Crystal & Space group & Case & Theory & Remark & Result \\
\hline
PtNiAl$_3$ intermetallic & P3m1 & - & PET-OMat-S (machine-learned potential) & without LO-TO splitting & ω$_{max}$(Γ) 370 cm⁻¹ \\
EuPbS$_2$ (europium lead sulfide) & R$\bar{3}$m & (0001)-plane biaxial strain: -4.5% & SevenNet-l3i5 (machine-learned potential) & - & cell volume per atom 25.4 A^3/atom \\
super-tetragonal BiFeO$_3$ & - & - & PW91 & doubtful: it includes the strain energy of another functional's geometry & formation energy -1.23 eV/atom \\
BaO$_6$SnSrZr & P4$_2$/m & - & rigid-ion Morse (force field) & doubtful & second-order elastic constant C$_{44}$ 83.26 GPa; ν$_H$ 0.262; longitudinal wave velocity of the polycrystalline aggregate 6.832 km/s; polycrystalline shear wave velocity 3.880 km/s; θ$_D$^el 530.9 K \\
Pb2SSe & R-3m & - & GGA-PBEsol & - & cell volume per atom 27.0 A^3/atom \\
Fe$_2$Co$_2$PdNi$_3$ intermetallic & Pmm2 & - & GGA-PBEsol & - & mean density of states in a window of roughly ±0.2 eV centred on E$_F$ 0.754 states/eV per atom; near-E$_F$ spin polarization -57.32 %; maximum spin magnetic moment on a single atom 2.912 μ_B \\
GeHf$_2$O$_8$Si & I$\bar{4}$m2 & - & GGA-PBEsol & - & conduction-band effective mass 0.54 m₀ \\
BaCaZr$_2$O$_6$ (barium calcium zirconium oxide) & Amm2 & - & MACE-MPA-0 (machine-learned potential) & without LO-TO splitting & ω$_{max}$(Γ) 757 cm⁻¹ \\
C$_2$HfSi & P3m1 & - & GW (G0W0@PBE) & - & calculated E$_g$^dir 1.345 eV \\
ordered Zr$_{0.5}$Ti$_{0.5}$S$_2$ & P$\bar{3}$m1 & (0001)-plane biaxial strain: -2.4% & DFT-LDA & - & min. optical phonon freq. at Γ (imag. as negative) 45.41 cm⁻¹ \\
Sr$_2$ZrNbO$_6$ (strontium zirconium niobium oxide) & P4/mmm & - & TPSS & - & mean density of states in a window of roughly ±0.2 eV centred on E$_F$ 0.216 states/eV per atom \\
BaSnTi2O6 & Amm2 & - & r²SCAN & - & conduction-band effective mass 0.90 m₀ \\
MnP-type GePt & - & (001)-plane biaxial strain: -3.6% & GGA-PBE & - & mean density of states in a window of roughly ±0.2 eV centred on E$_F$ 0.265 states/eV per atom \\
ZrHf2Si2Ge & Cmmm & at 15 GPa & rev-vdW-DF2 & - & mean density of states in a window of roughly ±0.2 eV centred on E$_F$ 0.395 states/eV per atom \\
InLiO$_6$Si$_2$ & Pmm2 & - & MACE-MPA-0 (machine-learned potential) & - & min. optical phonon freq. at Γ (imag. as negative) 133.4 cm⁻¹ \\
Pt$_3$S$_2$Se$_4$ & C2/m & C2/m site ordering, fraction of unlike pairs = 50% & optB88-vdW & doubtful & mean density of states in a window of roughly ±0.2 eV centred on E$_F$ 0.162 states/eV per atom \\